Simulation summary

With r2SCAN+rVV10, we obtain for the monoclinic Ag1 Ga1 Se1 Te1 (20-1) surface (Cc, #9) a specific surface energy of 0.43 J/m².
Calculations on hexagonal Ga1 Sb3 Zr5 (P6<sub>3</sub>/mcm, #193) with the Boltzmann equation for a metal (r2SCAN, scaled by Ziman's formula, with PBEsol's spin-orbit correction) yield a phonon-limited resistivity at 77 K from the Ziman formula (r2SCAN, including any spin-orbit correction) of 9.31 μΩ-cm.
With HSE, we obtain for monoclinic Ce1 Cl1 O4 V1 (C2/m, #12) a HSE06 lattice thermal conductivity in the a direction at 300 K from the phonon BTE of 2.81 W m⁻¹ K⁻¹, a HSE06-BTE κ<sub>l</sub> ∥ b at 300 K of 2.47 W m⁻¹ K⁻¹, a κ<sub>L</sub> along c at 300 K (HSE06, phonon BTE) of 3.07 W m⁻¹ K⁻¹, a thermal-conductivity-weighted median phonon mean free path at 300 K from HSE06 BTE calculations of 14.2 nm, an isotopically pure mean κ<sub>L</sub> at 300 K (HSE06, BTE) of 2.81 W m⁻¹ K⁻¹ and a Γ<sub>4ph</sub>/Γ<sub>total</sub> of heat-carrying modes (300 K, BTE, HSE06) of 10.5 %.
With r²SCAN, we obtain for Tl2Ti2O7 (C2/m) a highest Γ-point phonon frequency without LO–TO splitting of 849 cm-1, a wavenumber of the most intense Raman band in the 120–400 cm⁻¹ region of 248 cm-1, an absolute Raman efficiency of the dominant line in the 120–400 cm⁻¹ window of 679.5 10⁻⁹ per cm and steradian, an integrated intensity of the strongest Raman peak between 120 and 400 cm⁻¹ relative to the whole spectrum of 34 % and a differential Raman cross-section per unit volume summed over all non-LO lines between 120 and 400 cm⁻¹ of 1326.4 10⁻⁹ per cm and steradian.
Calculations on the (10-1) surface of K2Zn(NH2)4 (P-1) with r2SCAN+rVV10 yield a specific surface energy of 0.25 J/m².
With HSE, we obtain for Ga4Al2O9 (C2/m) a highest zone-centre vibrational wavenumber from HSE06, excluding the LO shift of 793 cm-1, an IR intensity of the strongest mode (HSE06) of 2195 km/mol per formula unit, a total IR intensity per unit volume (HSE06) of 68.86 km/mol per Å³, a HSE06-calculated ratio of the strongest infrared line's strength to the summed strength of all lines of 21 % and a HSE06 frequency of the most intense IR mode of 583 cm-1.
Calculations on the rhombohedral Ag1 O2 Sm1 (01-12) surface (R-3m, #166) with r²SCAN (remark: 4f levels left out) yield a VBM depth below vacuum of 5.19 eV.
Calculations on monoclinic La2 Li1 O6 Ta1 (P2<sub>1</sub>/c, #14) with HSE yield a calculated electronic band gap of 5.63 eV.